Computed values

Task: estimate the DFT-r2SCAN result for F at an interstitial site next to B on the Ga site in alpha-GaN (charge 0, C1 but nearly Cs symmetry, local vibrational mode: the 6th highest of 7, in a phonon gap).
Answer: squared amplitude of the normalised mass-weighted eigenvector on one N atom at a distance of 1.63 Å from the defect B 0.34, fraction of the mode's kinetic energy localized on the defect's B atom 0.17, KE(N)/KE(mode) for N at 1.62 Å from defect B (higher ratio of 2 such atoms) 0.16 and proportion of the vibrational mode's kinetic energy carried by an N neighbour 1.62 Å away from the B of the defect (lesser share of 2 such neighbours) 0.14